Task: estimate the the study of a defect (r²SCAN, against HSE06's band edges) result for Pt_i in half-Heusler TiPtSn (F-43m, no. 216).
Answer: mid-gap defect formation energy in the most favourable chemical-potential limit 1.92 eV and ΔEf of the interstitial (EF at mid-gap, μ of the pure element) 1.23 eV